{"compound": "Si", "system": "(Au_Si–S_Si) defect complex", "method": "DFT-HSE06", "net spin moment (charge 0) [μB]": 1, "net spin moment (charge -1) [μB]": 0}
{"compound": "monoclinic HfO2", "space_group": "#14", "system": "(La_Hf–La_Hf) defect complex", "method": "DFT-HSE06", "net spin moment (charge -2) [μB]": 0}
{"compound": "ordered Hf0.5Zr0.5O2", "space_group": "#7", "system": "(Al_Hf–Si_Hf) defect complex, alloy with ordered site occupancy", "method": "DFT-HSE06", "remark": "some electrons of Al_Hf–Si_Hf(-3) may be the host's own", "net spin moment (charge -3) [μB]": 0}
{"compound": "monoclinic ZrO2", "space_group": "P21/c", "system": "Nb on Zr's site next to interstitial O", "method": "DFT-HSE06", "net spin moment (charge +2) [μB]": 1, "net spin moment (charge -1) [μB]": 0, "net spin moment (charge -2) [μB]": 1}
{"compound": "zinc-blende BN", "system": "H_i center", "method": "DFT-HSE06", "net spin moment (charge +1) [μB]": 0, "net spin moment (charge 0) [μB]": 1, "net spin moment (charge -1) [μB]": 0}
{"compound": "α-Al2O3", "system": "Cl_O center", "method": "DFT-HSE06", "remark": "the host may rearrange around Cl_O(-1)", "net spin moment (charge -1) [μB]": 0}
{"compound": "low quartz (SiO2)", "system": "(Ga_Si–S_O) defect complex", "method": "DFT-HSE06", "net spin moment (charge +2) [μB]": 1, "net spin moment (charge +1) [μB]": 0, "net spin moment (charge 0) [μB]": 1, "net spin moment (charge -1) [μB]": 0}
{"compound": "GaN", "system": "(Ca_Ga–Mg_Ga) defect complex", "method": "DFT-HSE06", "net spin moment (charge 0) [μB]": 2, "net spin moment (charge -1) [μB]": 1, "net spin moment (charge -2) [μB]": 0}
{"compound": "monoclinic Ga2O3", "system": "(Be_Ga–S_O) defect complex", "method": "DFT-HSE06", "net spin moment (charge +3) [μB]": 0, "net spin moment (charge +1) [μB]": 0, "net spin moment (charge -1) [μB]": 0}
{"compound": "Si2N2O", "space_group": "#36", "system": "(O_N–V_Si) defect complex", "method": "DFT-HSE06", "remark": "O_N–v_Si(-3) may not be converged; O_N–v_Si can rearrange into a lower defect", "net spin moment (charge -3) [μB]": 0}
{"compound": "4H-SiC", "space_group": "P63mc", "system": "Be on Si's site next to Ti on Si's site", "method": "DFT-HSE06", "net spin moment (charge -1) [μB]": 1, "net spin moment (charge -2) [μB]": 0}
{"compound": "cubic diamond (C)", "system": "(N_C–O_C) defect complex", "method": "DFT-HSE06", "net spin moment (charge +1) [μB]": 0, "net spin moment (charge 0) [μB]": 1, "net spin moment (charge -1) [μB]": 0}